Calculated properties

DFT-PBE gives the (100) surface of Al5P3As2 in Imm2 (7.9 Å film) a mean distance to the nearest neighbour of 2.372 Å, a distance between the film's outermost nuclei of 6.583 Å and a shortest distance between two atoms of 2.337 Å. DFT-PBE predicts that a (100)-oriented film of SiO2 (t ≈ 13 Å, outermost O atoms replaced with Se) has a mean distance to the nearest neighbour of 1.845 Å, a height between the outermost atoms of 13.96 Å and a distance from a replaced site to the nearest atom of the rest of the film of 2.387 Å. DFT-PBEsol gives NiPdCoFe3(010) in No. 8 (3.6 Å slab) a mean distance to the nearest neighbour of 2.385 Å, a distance between the film's outermost nuclei of 2.222 Å and a shortest distance between two atoms of 2.321 Å. DFT (r2SCAN) gives Al2InSb3(100) in No. 119 (6.7 Å slab) a mean distance to the nearest neighbour of 2.708 Å, a distance between the film's outermost nuclei of 5.124 Å and a shortest distance between two atoms of 2.665 Å.